{"compound": "Ga4BNP4", "space_group": "R3m, no. 160", "method": "r²SCAN", "formation energy [eV per atom]": -0.3}
{"compound": "Sn3HfS6Se2", "space_group": "C2/m, no. 12", "method": "r2SCAN+SOC", "remark": "doubtful: it includes the strain energy of another functional's geometry", "formation energy [eV per atom]": -0.8}
{"compound": "CuTiGeSi", "space_group": "P4/nmm, no. 129", "method": "MS-B86bl", "formation energy [eV per atom]": -0.4}
{"compound": "As2ZrO5", "space_group": "Cmc21, no. 36", "method": "SevenNet-0 (machine-learned potential)", "formation energy [eV per atom]": -1.9}
{"compound": "AlGa3La", "space_group": "I4mm, no. 107", "method": "GGA-PBEsol", "formation energy [eV per atom]": -0.5}
{"compound": "Ag3CuSr2Te4", "space_group": "C222, no. 21", "method": "WC", "remark": "doubtful: it includes the strain energy of another functional's geometry", "formation energy [eV per atom]": -0.6}
{"compound": "ScIn2N3", "space_group": "Imm2", "method": "MS2", "remark": "doubtful: it includes the strain energy of another functional's geometry", "formation energy [eV per atom]": -0.5}
{"compound": "Mg2AgInTe4", "space_group": "I-42m", "method": "r²SCAN", "formation energy [eV per atom]": -0.7}
{"compound": "Ti3ZnCu2Ga6", "space_group": "C2/m", "method": "LDA", "remark": "doubtful: it includes the strain energy of another functional's geometry", "formation energy [eV per atom]": -0.4}
{"compound": "ScGe2TaO6", "space_group": "Amm2, no. 38", "method": "SCAN", "remark": "doubtful: it includes the strain energy of another functional's geometry", "formation energy [eV per atom]": -2.5}
{"compound": "ordered In0.875Al0.125", "space_group": "P-6m2, no. 187", "method": "r²SCAN", "formation energy [eV per atom]": 0.1}
{"compound": "Ag3CuRh", "space_group": "Cm, no. 8", "method": "optB88-vdW", "formation energy [eV per atom]": 0.2}
{"compound": "ordered In0.5Al0.5Sb", "space_group": "C222, no. 21", "method": "LDA", "remark": "doubtful: it includes the strain energy of another functional's geometry", "formation energy [eV per atom]": 0.0}
{"compound": "ZrTiNb2N4", "space_group": "Pmm2", "method": "HSE06", "remark": "doubtful: it includes the strain energy of another functional's geometry", "formation energy [eV per atom]": -1.5}
{"compound": "InSbS3", "space_group": "C2/m, no. 12", "method": "r2SCAN+rVV10", "remark": "doubtful: it includes the strain energy of another functional's geometry", "formation energy [eV per atom]": -0.5}
{"compound": "CuNiAg2", "space_group": "P4/mmm, no. 123", "method": "r²SCAN", "formation energy [eV per atom]": 0.2}
{"compound": "NbV3O10", "space_group": "Pm", "method": "SCAN+rVV10", "formation energy [eV per atom]": -2.6}
{"compound": "Cu2AgAsTe4", "space_group": "I-42m, no. 121", "method": "rev-vdW-DF2", "formation energy [eV per atom]": 0.1}
{"compound": "WSrO3", "space_group": "Pm-3m, no. 221", "method": "TPSS", "remark": "doubtful: it includes the strain energy of another functional's geometry", "formation energy [eV per atom]": -2.4}
{"compound": "IrAsSe", "space_group": "P213, no. 198", "method": "vdW-DF2", "formation energy [eV per atom]": -0.4}
{"compound": "ScCuSiTe4", "space_group": "I-4, no. 82", "method": "r²SCAN", "formation energy [eV per atom]": -0.5}
{"compound": "PbHf4SiAs6", "space_group": "I-42m, no. 121", "method": "rev-vdW-DF2", "formation energy [eV per atom]": -0.6}
{"compound": "CaAuAl6", "space_group": "P4/mmm", "method": "GGA-PBEsol", "formation energy [eV per atom]": -0.3}
{"compound": "Pd3Sn", "space_group": "Pmmn", "method": "r2SCAN+rVV10", "formation energy [eV per atom]": -0.5}